Computed values

Calculations on a surface O atom (bonded to 2 H and Al; donating 2 H bonds to O; level with the adsorbate-free surface's top heavy atom; O-Al 1.79 Å) beside reacted acetic acid (split into C2H3O2 (on Al) and H (on O)) on AlN(0001) slab with a mixed top termination of 75% Al–OH and 25% Al–H₂O (1.00 nm⁻² coverage) with PBEsol ΔSCF on r2SCAN+rVV10 geometries (remark: its lab check passed, but had no case like this; the slab has an unscreened polarization field; the surface is metastable, as it has a lower form; the slab's own field lowers the top's lines by roughly 0.55 eV against the substrate's; other products may be lower) yield a binding energy Eb of the oxygen 1s level with respect to the vacuum level of the surface without adsorbates (calibrated to one measured line) of 537.03 eV.
Calculations on a surface O atom (bonded to 2 Hf, and to Si of the adsorbate; 0.1 Å above the adsorbate-free surface's top heavy atom) beside reacted SiBr4 (split into Br3Si (on Hf and O) and Br (on Hf)) on bare monoclinic-phase HfO₂ (-111) substrate (0.76 nm⁻² coverage) with HSE06 ΔSCF on r2SCAN+rVV10 geometries (remark: its lab check passed, but had no case like this; other products may be lower) yield a binding energy Eb of the oxygen 1s level with respect to the vacuum level of the surface without adsorbates (calibrated to one measured line) of 536.96 eV and a ΔBE(O 1s) vs. the substrate peak of 1.47 eV.
Calculations on a surface O atom (bonded to H and Zr; accepting an H bond from O; 0.3 Å above the adsorbate-free surface's top heavy atom) beside intact adsorbed CO2 on hydroxylated monoclinic ZrO₂(-111) surface (4.5 bridging OH/nm²) (0.75 nm⁻² coverage) with HSE06 ΔSCF on r2SCAN+rVV10 geometries (remark: its lab check passed, but had no case like this; a bond of the surface opens) yield a binding energy Eb of the oxygen 1s level with respect to the vacuum level of the surface without adsorbates (calibrated to one measured line) of 535.49 eV and a ΔBE(O 1s) vs. the substrate peak of 0.86 eV.
Calculations on a surface O atom (bonded to H and 2 La, and to Hf of the adsorbate; level with the adsorbate-free surface's top heavy atom) beside the adsorbed product of the step O-Hf(NMe2)3* + H2O → O-Hf(NMe2)2(OH)* + HNMe2 (earlier: Hf(NMe2)4 binds at O-H and loses NMe2 as HNMe2) on (0001) face of hexagonal-phase La₂O₃ after hydroxylation, with OH at an areal density of 10.0 nm⁻² (0.83 nm⁻² coverage) with PBEsol ΔSCF on r2SCAN+rVV10 geometries (remark: its lab check passed, but had no case like this; one of several forms of this termination; the surface is metastable, as it has a lower form; the product may have lower forms; a little less sure, as it converged slowly) yield a binding energy Eb of the oxygen 1s level with respect to the vacuum level of the surface without adsorbates (calibrated to one measured line) of 534.80 eV.
Calculations on an O atom (bonded to C, and to Al of the surface) of intact adsorbed acetylacetone (enol) on hydroxylated α-Al₂O₃(0001) surface with 5.1 terminal and 5.1 bridging OH groups per nm² (0.73 nm⁻² coverage) with r2SCAN ΔSCF on r2SCAN+rVV10 geometries (remark: a bond of the surface opens) yield a binding energy Eb of the oxygen 1s level with respect to the vacuum level of the surface without adsorbates (calibrated to one measured line) of 538.49 eV, a ΔBE(O 1s) vs. the substrate peak of 1.97 eV, an initial-state contribution to the substrate-referenced oxygen 1s binding-energy shift of 1.90 eV and a final-state relaxation term in BE(O 1s) − BE(substrate O 1s) of 0.07 eV.
With HSE06 ΔSCF on r2SCAN+rVV10 geometries, we obtain for a surface O atom (bonded to H and Si, and to W of the adsorbate; donating an H bond to O; 0.1 Å below the adsorbate-free surface's top heavy atom) beside the adsorbed product of the step O-WCl3(OH)* + H2O → O-WCl2(OH)2* + HCl (earlier: WCl5 binds at O-H and loses Cl as HCl, then H2O replaces the grafted group's Cl with OH, releasing HCl) on (101) surface of α-cristobalite SiO₂ with a single-silanol density of 4.9 nm⁻² (0.61 nm⁻² coverage) (remark: its lab check passed, but had no case like this; the product may have lower forms) a binding energy Eb of the oxygen 1s level with respect to the vacuum level of the surface without adsorbates (calibrated to one measured line) of 539.53 eV and a ΔBE(O 1s) vs. the substrate peak of 1.58 eV.
With r2SCAN ΔSCF on r2SCAN+rVV10 geometries, we obtain for a surface O atom (bonded to 3 Mg, and to Al of the adsorbate; 0.3 Å above the adsorbate-free surface's top heavy atom) beside the adsorbed product of the step AlMe3 → AlMe2* + Me* on clean MgO(100) (0.71 nm⁻² coverage) (remark: its lab check passed, but had no case like this; the product may have lower forms) a binding energy Eb of the oxygen 1s level with respect to the vacuum level of the surface without adsorbates (calibrated to one measured line) of 534.29 eV, a ΔBE(O 1s) vs. the substrate peak of 0.42 eV, an initial-state contribution to the substrate-referenced oxygen 1s binding-energy shift of 0.68 eV and a final-state relaxation term in BE(O 1s) − BE(substrate O 1s) of -0.26 eV.
With r2SCAN ΔSCF on r2SCAN+rVV10 geometries, we obtain for a surface O atom (bonded to 2 Ga, and to Si of the adsorbate; 0.2 Å below the adsorbate-free surface's top heavy atom; one of 2 alike) beside reacted SiH3(NiPr2) (split into C6H16NSi (on Ga and O) and H (on Ga)) on β-Ga₂O₃ (010) surface without adsorbates (0.73 nm⁻² coverage) (remark: its lab check passed, but had no case like this; the surface is metastable, as it has a lower form; other products may be lower) a binding energy Eb of the oxygen 1s level with respect to the vacuum level of the surface without adsorbates (calibrated to one measured line) of 537.46 eV, a ΔBE(O 1s) vs. the substrate peak of 1.12 eV, an initial-state contribution to the substrate-referenced oxygen 1s binding-energy shift of 0.84 eV and a final-state relaxation term in BE(O 1s) − BE(substrate O 1s) of 0.28 eV.
With PBEsol ΔSCF on r2SCAN+rVV10 geometries, we obtain for an O atom (bonded to H and C; donating an H bond to O) of intact adsorbed acetic acid on fluorinated wurtzite ZnO(10-10), with 11.9 F per nm² (coverage 0.75 per nm²) (remark: its lab check passed, but had no case like this; the surface is metastable, as it has a lower form) a binding energy Eb of the oxygen 1s level with respect to the vacuum level of the surface without adsorbates (calibrated to one measured line) of 539.24 eV and a ΔBE(O 1s) vs. the substrate peak of 2.05 eV.
Calculations on an O atom (in C5H4F3O2, which has no bond to the surface; bonded to C; accepting 2 H bonds from N; one of 2 alike) of reacted trifluoroacetylacetone (enol) (split into C5H4F3O2 (with no bond to the surface) and H (on N)) on β-Si3N4(0001) with 6.0 NH2 and 6.0 NH per nm² (coverage 0.67 per nm²) with r2SCAN ΔSCF on r2SCAN+rVV10 geometries (remark: its lab check passed, but had no case like this; other products may be lower) yield a binding energy Eb of the oxygen 1s level with respect to the vacuum level of the surface without adsorbates (calibrated to one measured line) of 534.99 eV.
Calculations on a surface O atom (bonded to Ga, and to Ta of the adsorbate; 0.6 Å above the adsorbate-free surface's top heavy atom) beside the adsorbed product of the step O-H* + O-Ta(NtBu)(NEt2)2* → (O)2Ta(NtBu)(NEt2)* + HNEt2 (earlier: Ta(NtBu)(NEt2)3 binds at O-H and loses NEt2 as HNEt2) on amorphous InGaZnO4 with 6.9 OH per nm² (coverage 0.86 per nm²) with HSE06 ΔSCF on r2SCAN+rVV10 geometries (remark: its lab check passed, but had no case like this; one small patch, and a learned potential made the glass; the surface is metastable, as it has a lower form; the product may have lower forms) yield a binding energy Eb of the oxygen 1s level with respect to the vacuum level of the surface without adsorbates (calibrated to one measured line) of 534.68 eV and a ΔBE(O 1s) vs. the substrate peak of 0.14 eV.